Computed values

1. tetragonal Zr4CuPdAs6 (I-42m, tetragonal): r2SCAN meta-GGA density of states within about 0.4 eV of the Fermi energy 0.377 states/eV per atom, Γ-point frequency of the computational cell's topmost phonon branch 240.2 cm⁻¹
2. Ca3Mg2Al (P4/mmm): mBEEF density of states within about 0.4 eV of the Fermi energy 0.637 states/eV per atom
3. monoclinic Sc2ZrPdPt2 (C2/c, monoclinic): r2SCAN meta-GGA density of states within about 0.4 eV of the Fermi energy 0.487 states/eV per atom
4. monoclinic Ca2Au2AsP (Cm, monoclinic): r²SCAN+SOC density of states within about 0.4 eV of the Fermi energy 0.215 states/eV per atom, enthalpy of mixing ΔH_mix from the P-6m2 end members CaAuAs and CaAuP -0.605 meV/atom
5. tetragonal Zr8Pt2AgAu (I4/mmm, tetragonal): HSE06 hybrid DFT density of states within about 0.4 eV of the Fermi energy 0.465 states/eV per atom, Γ-point frequency of the computational cell's topmost phonon branch 240.4 cm⁻¹
6. MnFe2Al3 (Cmmm), on the lattice of MnFe2Ga3: r2SCAN meta-GGA density of states within about 0.4 eV of the Fermi energy 0.430 states/eV per atom, Γ-point frequency of the computational cell's topmost phonon branch 377.6 cm⁻¹, maximum local spin moment 3.164 μB
7. tetragonal TaGaCo2 (I4/mmm, tetragonal): r2SCAN meta-GGA density of states within about 0.4 eV of the Fermi energy 0.218 states/eV per atom, spin polarization near the Fermi level 87.33 %, Γ-point frequency of the computational cell's topmost phonon branch 250.5 cm⁻¹, maximum local spin moment 1.153 μB
8. orthorhombic IrRu3 (Imm2, orthorhombic): r2SCAN meta-GGA density of states within about 0.4 eV of the Fermi energy 0.808 states/eV per atom, Γ-point frequency of the computational cell's topmost phonon branch 249.9 cm⁻¹, mixing energy relative to Ru and Ir in the P63/mmc structure -69.33 meV/atom
9. Zr3Ir6Fe2Co (C2/m): BEEF-vdW density of states within about 0.4 eV of the Fermi energy 1.030 states/eV per atom, spin polarization near the Fermi level -14.13 %, maximum local spin moment 2.366 μB
10. monoclinic Zr2PdSi2 (C2/m, monoclinic): DFT (PBEsol) density of states within about 0.4 eV of the Fermi energy 0.601 states/eV per atom, Γ-point frequency of the computational cell's topmost phonon branch 443.1 cm⁻¹
11. NiInSn (Ima2): r2SCAN meta-GGA density of states within about 0.4 eV of the Fermi energy 0.415 states/eV per atom, Γ-point frequency of the computational cell's topmost phonon branch 200.3 cm⁻¹
12. trigonal Ba4Ga3Si5 (P3m1, trigonal): DFT (PBEsol) density of states within about 0.4 eV of the Fermi energy 0.442 states/eV per atom, Γ-point frequency of the computational cell's topmost phonon branch 397.6 cm⁻¹, enthalpy of mixing ΔH_mix from the P-3m1 end members BaSi2 and BaGa2 -37.02 meV/atom
13. Pt9Al2Ga (P-3m1): HSE06 hybrid DFT density of states within about 0.4 eV of the Fermi energy 0.478 states/eV per atom, Γ-point frequency of the computational cell's topmost phonon branch 235.7 cm⁻¹, enthalpy of mixing ΔH_mix from the Pm-3m end members Pt3Al and Pt3Ga 0.411 meV/atom
14. orthorhombic Cu2VTe2S2 (Cmm2, orthorhombic): SCAN+rVV10 density of states within about 0.4 eV of the Fermi energy 0.449 states/eV per atom, enthalpy of mixing ΔH_mix from the P-42m end members Cu2VS4 and Cu2VTe4 -24.46 meV/atom
15. 1T-niobium ditelluride (P-3m1, trigonal): HISS density of states within about 0.4 eV of the Fermi energy 0.468 states/eV per atom
16. monoclinic Ta5W (P2/m, monoclinic): HSEsol+SOC density of states within about 0.4 eV of the Fermi energy 0.925 states/eV per atom
17. orthorhombic ZrPdLi (Fmm2, orthorhombic): r2SCAN meta-GGA density of states within about 0.4 eV of the Fermi energy 0.633 states/eV per atom, Γ-point frequency of the computational cell's topmost phonon branch 470.4 cm⁻¹
18. tetragonal ScTiZr6Cu4 (I4mm, tetragonal), ε_biax = -2.4% in the (001) plane: r²SCAN+SOC density of states within about 0.4 eV of the Fermi energy 0.686 states/eV per atom
19. tetragonal Co2Pd5Pt (I4/mmm, tetragonal): r2SCAN meta-GGA density of states within about 0.4 eV of the Fermi energy 0.890 states/eV per atom, spin polarization near the Fermi level -42.65 %, Γ-point frequency of the computational cell's topmost phonon branch 256.4 cm⁻¹, maximum local spin moment 2.364 μB
20. cubic In4Co4BiSb3 (P-43m, cubic), under uniaxial strain of +2% in the [110] direction, other dimensions fixed: OFR2 density of states within about 0.4 eV of the Fermi energy 0.810 states/eV per atom
21. VMoSi4 (C2/m): DFT-LDA density of states within about 0.4 eV of the Fermi energy 0.338 states/eV per atom
22. MgScCoNi3 (R3m): DFT (PBEsol) density of states within about 0.4 eV of the Fermi energy 1.051 states/eV per atom, spin polarization near the Fermi level -26.72 %, VRH shear modulus G 75.47 GPa, VRH Young's modulus 193.7 GPa, Γ-point frequency of the computational cell's topmost phonon branch 353.6 cm⁻¹, maximum local spin moment 0.696 μB
23. orthorhombic TaNbWMn (Imm2, orthorhombic): HSE06 hybrid DFT density of states within about 0.4 eV of the Fermi energy 0.605 states/eV per atom
24. V8SiGe3 (P422): DFT (PBEsol) density of states within about 0.4 eV of the Fermi energy 0.968 states/eV per atom, VRH shear modulus G 90.90 GPa, VRH Young's modulus 234.9 GPa, elastic constant C11 292.8 GPa, elastic constant C12 159.2 GPa, elastic constant C13 117.9 GPa
25. tetragonal Ti4NiPd (P4/mmm, tetragonal): r²SCAN+rVV10 density of states within about 0.4 eV of the Fermi energy 0.755 states/eV per atom
26. TiRhIr2Al8 (P4/mmm): DFT (PBEsol) density of states within about 0.4 eV of the Fermi energy 0.479 states/eV per atom, VRH shear modulus G 62.61 GPa, VRH Young's modulus 160.8 GPa, Poisson's ratio from the Hill-averaged bulk and shear moduli 0.284
27. Ti3C2Ta (P63/mmc): SCAN+rVV10 density of states within about 0.4 eV of the Fermi energy 0.569 states/eV per atom
28. orthorhombic Ca6Ni3Pd2Rh (Immm, orthorhombic): WC density of states within about 0.4 eV of the Fermi energy 0.547 states/eV per atom
29. L12 Ni3Ga: PBEsol+SOC density of states within about 0.4 eV of the Fermi energy 1.047 states/eV per atom, maximum local spin moment 0.254 μB, largest single-atom μ_orb (magnitude) 0.016 μB
30. orthorhombic cobalt(II) oxide (CoO) (Cmc2_1, orthorhombic): DFT-LDA density of states within about 0.4 eV of the Fermi energy 1.063 states/eV per atom, maximum local spin moment 1.709 μB [expt.: CoO (NaCl type, Fm-3m): ordered moment = 3.8 μB (for Co, extrapolated to 0 K)]
31. orthorhombic CsRb3H4Po4 (Imm2, orthorhombic): DFT (PBEsol) density of states within about 0.4 eV of the Fermi energy 0.430 states/eV per atom, enthalpy of mixing ΔH_mix from the Amm2 end members RbHPo and CsHPo 2.130 meV/atom
32. tetragonal Pt2AgAu5 (I4/mmm, tetragonal): DFT-LDA density of states within about 0.4 eV of the Fermi energy 0.438 states/eV per atom, enthalpy of mixing ΔH_mix from the Pm-3m end members PtAg3 and PtAu3 -18.17 meV/atom